DFT results

| compound | symmetry | case | method | remark | result |
|---|---|---|---|---|---|
| ruthenium aluminide | No. 221 | vacancy-assisted Pd migration, occupying the Ru lattice site, associated with a missing Ru atom | RPBE on r²SCAN geometries | not checked against measurements | solute–vacancy binding energy (positive = attractive) 0.13 eV |
| the reaction MoO2I2* + AlH2* → AlH2I* + MoO2I* on Mo(110) | - | - | RPBE//rev-vdW-DF2 | no saddle, and the path may rise further | activation energy along the proposed path, from separately adsorbed reactants 1.17 eV |